First-principles data

PBEsol run on rhombohedral As4 Ga2 In3 Sb1 [#160] (remark: without LO-TO splitting) finished: highest Γ-point phonon frequency = 252 cm-1
PET-OMat-S (machine-learned potential) run on SrNbIr [P4/nmm] (remark: without LO-TO splitting) finished: highest Γ-point phonon frequency = 242 cm-1